r²SCAN, from the optical spectrum predicts that TlMgCa (space group P-62m, #189) has a free-carrier plasma energy of 3.80 eV.
r²SCAN+rVV10, from the optical spectrum predicts that Sn2CdAs2 (space group R-3m, #166) has a free-carrier plasma energy of 5.07 eV.
r²SCAN, from the optical spectrum gives Sn4Ni4Ca3 (space group Immm, #71) a free-carrier plasma energy of 3.14 eV.
r²SCAN, from the optical spectrum gives Mo2Nb2C3 (space group C2/m, #12) a free-carrier plasma energy of 4.07 eV.
r²SCAN+rVV10, from the optical spectrum predicts that CuNi2Ca2 (space group Cmce, #64) has a free-carrier plasma energy of 3.56 eV.
r²SCAN, from the optical spectrum predicts that Ga3Co2Y (space group Cmcm, #63) (wavelength: 633, thickness: 10) has a free-carrier plasma energy of 2.74 eV.
PBEsol, from the optical spectrum predicts that GaLa5Te4 (space group I4/m, #87) (wavelength: 633, thickness: 10) has a free-carrier plasma energy of 2.78 eV.
r²SCAN, from the optical spectrum gives Zr4GeSb7 (space group Pm, #6) a free-carrier plasma energy of 2.52 eV.
PBEsol, from the optical spectrum gives GaNi6Ti (space group P4/mmm, #123) (wavelength: 555, thickness: 200) a free-carrier plasma energy of 3.03 eV.
r²SCAN, from the optical spectrum predicts that Er4UC4 (space group C2/m) has a free-carrier plasma energy of 1.39 eV.
r²SCAN, from the optical spectrum predicts that Y2CoAl8 (space group P4/mmm) (wavelength: 633, thickness: 10) has a free-carrier plasma energy of 4.52 eV.
r²SCAN, from the optical spectrum gives Ru4Cu3SrO12 (space group Im-3, #204) a free-carrier plasma energy of 2.28 eV.
r²SCAN, from the optical spectrum gives Ag7Pt5 (space group P-3m1, #164) a free-carrier plasma energy of 6.67 eV.
r²SCAN+rVV10, from the optical spectrum predicts that SnNbHf (space group I4/mmm, #139) has a free-carrier plasma energy of 3.82 eV.
r²SCAN, from the optical spectrum gives MgZrBi (space group P4/nmm) a free-carrier plasma energy of 2.89 eV.
r²SCAN, from the optical spectrum gives Ru2CoSc3 (space group Cmmm, #65) a free-carrier plasma energy of 4.23 eV.